Simulation summary

Within MACE-MPA-0 (machine-learned potential), CuIn4P4Se (R3m) is found to have a minimum optical phonon frequency ω_min at the Γ point (imaginary modes negative) of 33.85 cm-1.

Mg2O7SrTi2 (Imm2) (external pressure of 12 GPa) was studied in GGA-PBEsol, where its minimum optical phonon frequency ω_min at the Γ point (imaginary modes negative) equals -90.48 cm-1, its average high-frequency dielectric constant equals 5.309 and its long-wavelength refractive index n_∞ averaged over polarisation directions equals 2.304.

Within HISS, Ag2S4SiZn (I-4) is found to have a theoretical band gap of 3.43 eV. In experiments on Ag2S4SiZn (monoclinic, Pc), the band gap is 3.28 eV (direct).

Within HSE06 hybrid DFT, InN4ScY2 (Cmmm) is found to have a theoretical min. direct gap of 1.909 eV and a harmonic average of the effective mass of holes over crystal directions of 0.429 m₀.